First-principles data

The reaction B-O + H2O → B-OH + H-O of one molecule with one B-O bond in B-doped silica glass with B/Si = 4/15 (simulated as Si30B8O72) (product of attack on B bonded to 3 O at one representative 1.36 Å bond, leaving O bonded to 1 B and 1 Si, 125° bond angle at that O) was studied in r2SCAN+rVV10 (remark: the glass is a bond-switching model), where its separation between the B under attack and the departing O equals 2.27 Å, its interatomic distance from the attacked B center to the O of the reacting molecule equals 1.36 Å, its O–H distance (O from the molecule, H the transferred atom) equals 3.16 Å and its leaving O–transferred H separation equals 0.97 Å. Within r2SCAN+rVV10, the reaction B-O + HCl → B-Cl + H-O of one molecule with one B-O bond in B/P co-doped amorphous silica (3 B and 2 P per 14 Si, Si28B6P4O75 supercell) (product of attack on B bonded to 3 O at one representative 1.38 Å bond, leaving O bonded to 1 B and 1 P, 142° bond angle at that O) (remark: the glass is a bond-switching model) is found to have a separation between the B under attack and the departing O of 2.46 Å, an interatomic distance from the attacked B center to the Cl of the reacting molecule of 1.78 Å, a Cl–H distance (Cl from the molecule, H the transferred atom) of 3.40 Å and a leaving O–transferred H separation of 0.98 Å.